Calculated properties

formula  space group  system  functional  remark  result
ScPdNi₄  F4̄3m  -  PET-OMat-S (machine-learned potential)  -  volume 12.9 Å³/atom
Al4PAs2Sb  Amm2  neutral Al vacancy (next to 2 As and 2 P), 32-atom cell  WC  -  computed widest gap near the Fermi level 0.795 eV; computed gap between filled and empty levels 0.000 eV
CrNi₅Zn₄(110)  P4/mmm  5.5 Å thick layer  r2SCAN meta-GGA  -  spin polarisation near the Fermi level 29.65 %; largest spin moment on one atom 3.585 μB
IrRh2Pt  R-3m  (11-20) surface, 6.8 Å film  r2SCAN+SOC  -  computed band gap 0.00 eV
CsRbHCl  R3m  (11-20) surface, 9.1 Å film  PBEsol+D3(BJ)  -  surface energy 0.37 J/m2
Rb₂TlBr₃  Immm  -  DFT (PBEsol)  doubtful  electron effective mass 0.69 m_e
Ta₅Mo₄Pt(101)  P4/mmm  12.6 Å thick layer  optB88-vdW  doubtful: it includes the strain energy of another functional's geometry  surface energy 3.15 J/m2
Cu2ZnIn2Se4S  Cm  -  r2SCAN meta-GGA  -  mean distance from Se to its 4 nearest neighbours 2.508 Å; mean distance from S to its 4 nearest neighbours 2.397 Å
RuTlF₆(112̄0)  R3̄m  11.5 Å thick layer  optPBE-vdW  -  ionization potential 7.93 eV
In₃AlP₂Sb₂  Fmm2  -  r2SCAN meta-GGA  -  computed widest gap near the Fermi level 0.433 eV; computed gap between filled and empty levels 0.433 eV
AuSb₂F₁₂  P1̄  V_F⁰ defect (site 2 of 6), pure-element reservoirs, 30-atom supercell  SevenNet-0 (machine-learned potential)  doubtful: it includes the strain energy of another functional's geometry  formation energy 2.25 eV
CaIr₂SiGe(100)  I4mm  8.2 Å thick layer  DFT (PBEsol)  -  density of states within about 0.2 eV of the Fermi level 0.412 states/eV per atom
TiNb₂Ru₄Al  R3̄m  Ti_Nb⁰ defect, periodic cell with 32 atoms  optB88-vdW  -  density of states within about 0.4 eV of the Fermi level 0.520 states/eV per atom
Mg₃Zn₈Sn  P3m1  Hᵢ⁰ defect, pure-element reservoirs, 36-atom supercell  r2SCAN meta-GGA  -  formation energy 0.78 eV
ZrRuAl  Cmcm  Ru_Al⁰ defect, periodic cell with 36 atoms  HSE06 hybrid DFT  -  density of states within about 0.4 eV of the Fermi level 0.455 states/eV per atom
MoMnGaC  P-3m1  -  r2SCAN+rVV10  -  magnetic moment 0.60 μB/atom
Mg2Cd4SeTe5  P3m1  As substituting for Te (site 1 of 5), 1 in 15  HSE06 hybrid DFT  doubtful  net spin moment of the cell 0.000 μB; largest spin moment on one atom 0.035 μB
BiSbS₂I₂  Pmn2₁  freestanding sheet, 2 ML  rev-vdW-DF2  -  electron effective mass 0.30 m_e
La₂IrIn₈  P4/mmm  In_La⁰ defect, periodic cell with 33 atoms  r2SCAN+SOC  -  density of states within about 0.4 eV of the Fermi level 0.409 states/eV per atom
GaAl2As3  Cmc21  -  MACE-MPA-0 (machine-learned potential)  -  lowest optical phonon at the zone centre (negative if imaginary) 77.03 cm⁻¹
W₂SSe₃  Pmm2  P_Se defect (site 1 of 3), on 1 of 12 sublattice sites  r2SCAN+D3(BJ)  -  lattice constant a 3.269 Å; lattice constant b 12.76 Å; lattice constant c 5.659 Å; mean distance from the doped site to its 3 nearest neighbours 2.391 Å; change in volume per atom -1.114 %
Ag₃Zn₄Al₂  C2/m  V_Ag⁰ defect (next to 2 Ag, 4 Al and 6 Zn), periodic cell with 36 atoms  r2SCAN meta-GGA  -  mean outward shift of the defect site's first shell of neighbours -0.082 Å; largest shift of a host atom 0.126 Å
Ag2WSe4  I-42m  sheet, 1 layer  optB86b-vdW  -  electron affinity 4.06 eV
Sn₃Se₄(001)  C2/m  18.6 Å thick layer  HSE06 hybrid DFT  -  density of states within about 0.2 eV of the Fermi level 0.296 states/eV per atom